## pyrrole adsorbed on amorphous SiO2 with 4.1 Si-CH3 per nm², adsorbed as the whole molecule, 0.69 per square nanometre
RPBE-D3//r²SCAN+rVV10 results
remark: not checked against measurements; one small patch, and a learned potential made the glass
adsorption energy (negative if bound): -0.65 eV